Simulation summary

[HSE06+D3] Ge3TeSe2 [P3m1]: formation energy per atom = -0.17 eV atom⁻¹